[r²SCAN + dilute-defect thermodynamics with r²SCAN vibrations] W5Si3 in I4/mcm, W on Si's site paired with interstitial Si, lowest such form found (remark: not checked against measurements): lg c_d at thermal equilibrium, 400 °C, stoichiometric material, c_d per lattice site = -35.8, log10 of the equilibrium defect concentration per lattice site at 400 °C with 0.2 at.% excess Si = -38.1, log10 of the equilibrium defect concentration per lattice site at 400 °C with 0.2 at.% excess W = -35.0